Simulation summary

According to r2SCAN meta-GGA, Zn12IrMg6 in R-3, rhombohedral has a shortest Zn–Zn distance of 2.52 Å, a first-neighbor distance r(Ir–Zn) of 2.60 Å and a first-neighbor distance r(Mg–Zn) of 2.75 Å.
According to r2SCAN meta-GGA, AuCaSi in Pnma, orthorhombic has a mean imaginary dielectric constant ε₂ due to interband transitions at wavelengths of 800 to 2500 nm of 18.
At the r2SCAN meta-GGA level, Ti2PaBa3O9 in P-3m1, trigonal shows a Ti 3d PDOS per atom integrated over occupied states of 2.1, a DOS-weighted average of E − EF over occupied Ti 3d states of -4.86 eV, an O 2p PDOS per atom integrated over occupied states of 4.9 and a DOS-weighted average of E − EF over occupied O 2p states of -5.00 eV.
At the r2SCAN meta-GGA level, SnIr2LaP in P4/nmm, tetragonal shows a calculated fundamental gap including spin–orbit effects of 0.00 eV.
At the r2SCAN meta-GGA level, Ca2Sr5Ba2 in C2/m, monoclinic shows a net spin moment of 0.00 μ_B/atom.
According to r2SCAN meta-GGA, Ti2CAs in R3m has a ⟨q_Bader⟩(Ti) of 1.56 e, a ⟨q_Bader⟩(C) of -2.01 e and a ⟨q_Bader⟩(As) of -1.10 e.
According to r2SCAN meta-GGA, Ru3Zr2Hf in P-3m1, trigonal has a V/N of 17.1 Å3/atom.
According to r2SCAN meta-GGA, CuSmSrSe2S in Cmcm, orthorhombic has an electron band mass of 0.57 m0.
At the r2SCAN+rVV10 level, NaI·2H2O in P-1, triclinic shows a bulk modulus B of 17 GPa.
At the r2SCAN meta-GGA level, RhRuNiCr in Pmmm, orthorhombic shows a width of the photon-energy range with hyperbolic dispersion of 0.00 eV and a mean imaginary dielectric constant ε₂ due to interband transitions at wavelengths of 800 to 2500 nm of 54.
According to r2SCAN+rVV10, RaAsH in R3m, rhombohedral has a convex hull distance ΔE_hull of 0.0 meV/atom, a cohesive energy (E_coh) of 3.18 eV atom⁻¹, a D_calc of 5.92 g/cm³ and a SOC-corrected formation energy of -0.824 eV atom⁻¹.
According to r2SCAN+rVV10, SnBi3Ag3Se8 in R-3m, rhombohedral has a V/N of 25.5 Å3/atom.
At the r2SCAN meta-GGA level, Pt2Mg4LaSr in Amm2, orthorhombic shows a lightness (L*) of 81, a CIE a* of -1, a b* (CIELAB color) of 6 and a CIE 1976 a,b chroma of 6.
According to r2SCAN meta-GGA, GaTa2C in R-3m, rhombohedral has a V/N of 14.4 Å3/atom.
At the r2SCAN meta-GGA level, BiPd2Rh in P4/mmm, tetragonal shows an interband part of Im ε(ω) at a photon energy of 3 eV of 15 and an interband part of Im ε(ω) at a photon energy of 5 eV of 6.8.
According to r2SCAN+U, Mn2LaSr3O8 in Amm2, orthorhombic has a C11 of 239 GPa, a C12 of 80.6 GPa, a C13 of 90.8 GPa, a C22 of 241 GPa, a C23 of 91.0 GPa and a C33 of 265 GPa.
According to HSE06 hybrid DFT, Al2Ba2CsF11 in I4/mmm, tetragonal has a calculated electronic band gap of 9.47 eV.
At the r2SCAN meta-GGA level, AgIrScY in F-43m, cubic shows a first-neighbor distance r(Sc–Ir) of 2.95 Å and a first-neighbor distance r(Y–Ag) of 2.95 Å.
According to r2SCAN+SOC, CdAg2GeS4 in I-42m, tetragonal has a SOC-induced valence-band spin splitting of 1 meV, a valence-band linear Rashba/Dresselhaus spin-splitting coefficient of 0.08 eV Å, a conduction-electron spin splitting of 0.00 meV and a conduction band spin splitting parameter αc of 0.10 eV Å.
According to r2SCAN shifted to the HSE06 gap, CaVO5As in P2_1, monoclinic has a calculated offset of the absorption onset above the band gap of 0.10 eV, a direct absorption onset at α = 10 μm⁻¹ of 2.33 eV, an α_dir(589 nm) of 0.00 per μm and an ideal solar cell efficiency η (thickness L = 0.5 μm, direct absorption) of 15.0 %.
According to HSE06 hybrid DFT, FeRb3S3 in Cmce, orthorhombic has a calculated electronic band gap of 2.80 eV.
At the r2SCAN meta-GGA level, TiGe2O6 in C2/c, monoclinic shows an EFG Vzz (Ti) of -2.68 ×10²¹ V/m², an asymmetry parameter η of the Ti EFG tensor of 0.72, a magnitude of CQ(Ti) of 16.0 MHz, a position of the highest-frequency peak in the titanium NQR spectrum of 3.24 MHz, an EFG Vzz (Ge) of 3.01 ×10²¹ V/m² and an asymmetry parameter η of the Ge EFG tensor of 0.48.
At the r2SCAN+rVV10 level, AuAg2NaCl8 in P2/m, monoclinic shows a calculated Eg^dir of 0.70 eV and a calculated fundamental gap including spin–orbit effects of 0.63 eV.
At the r2SCAN+rVV10 level, Fr5IBr4 in Immm shows a DOS effective mass md* of the conduction band of 0.33 m0, an effective DOS Nc (T = 300 K) of 4.8e+18 cm^-3, an energy separation to the next conduction band of 0.99 eV, a hole effective mass mp* of 1.3 m0, a mdh* of 4.8 m0 and a 300 K effective density of valence-band states NV of 2.6e+20 cm^-3.